Computed values

| crystal | system | method | remark | result |
|---|---|---|---|---|
| 6-coordinate surface site on α-AlF3(01-12) | ligand transfer F* + BCl3 → Cl* + BFCl2, which hands Cl to a top Al atom (originally bonded to 6 F; already with 2 Cl in place of as many F), 1.92 nm² surface cell | r²SCAN+rVV10 | this method missed its lab check on barriers; a higher saddle may lie on the way; the barrier may be largely the molecule's release from another site | Ea from the adsorbed state 2.83 eV; saddle-point energy relative to the separated reactants 1.72 eV; reverse barrier from the adsorbed products 0.12 eV |
| clean Ir(111) | inhibitor layer of aniline (bound by aniline → aniline*), 1.59 nm² supercell | r²SCAN+rVV10 | this method missed its lab check on layers' densities and losses; one more molecule would fit | ΔE per molecule added, θ = 0.6 → 1.3 nm⁻² -2.44 eV; ΔE per molecule added, θ = 1.3 → 1.9 nm⁻² -1.65 eV |
| reaction Mo(NH2)Cp2* → MoCp2(NH)* + H* on Mo/N-terminated β-Mo2N(001) | - | optB88-vdW//rev-vdW-DF2 | the same calculation in rev-vdW-DF2 missed its lab check | Ea from the adsorbed reactant 1.19 eV |
| gas-phase dissociative ionization e⁻ + BF3(NHMe2) → BF3 + HNMe2⁺ + 2 e⁻ | - | ωB97M-V//ωB97X-D3(BJ) | not checked against measurements | reaction threshold energy from thermochemistry at 0 K 9.38 eV |